Calculated properties

When Li$_{Ag}$ in triclinic Pd$_{5}$Au$_{4}$Ag$_{2}$ [P$\bar{1}$] (1 in 6) is calculated with LDA (remark: doubtful: it includes the strain energy of another functional's geometry), the substitution energy is -1.09 eV. When cubic MgTiAuAg [F$\bar{4}$3m] is calculated with MACE-MPA-0 (machine-learned potential), the G$_{VRH}$ is 37.61 GPa, the Hill Young's modulus E$_{H}$ is 99.68 GPa, the elastic modulus C$_{11}$ is 115.8 GPa, the elastic modulus C$_{12}$ is 84.73 GPa, the elastic modulus C$_{44}$ is 66.95 GPa and the ν$_{VRH}$ is 0.325. When the (001) facet of orthorhombic WRh$_{3}$ [Pmmn] (14.2 Å film) is calculated with r2SCAN+D3(BJ)+SOC, the work function φ is 4.94 eV. When Li$_{Si}$ in low quartz (SiO$_{2}$) (16.7% Li) is calculated with r2SCAN+rVV10, the cell spin magnetic moment is 3 μB and the largest atomic spin magnetic moment is 0.658 μB. When monoclinic NaH$_{3}$Co$_{2}$Mo$_{2}$O$_{10}$ [C2/m] is calculated with r2SCAN, the a is 9.242 Å, the lattice constant b is 6.320 Å and the unit-cell parameter c is 7.610 Å. When cubic ZrNi$_{4}$Ga [F$\bar{4}$3m] is calculated with OFR2, the density of electronic states g(E) within roughly 0.4 eV on either side of the Fermi level is 0.826 states/eV per atom. We ran PBEsol on the (100) facet of tetragonal PtNi$_{3}$ [I4/mmm] (3.6 Å film) and found that its density of electronic states g(E) within roughly 0.2 eV on either side of the Fermi level is 1.701 states/eV per atom, its spin polarisation near the Fermi level is -65.66 % and its largest atomic spin magnetic moment is 0.840 μB. We ran MACE-MPA-0 (machine-learned potential) on the (110) surface of Zr2PdAl [P4/mmm] (4.2 Å film) and found that its E$_{surf}$ is 1.50 J/m^2.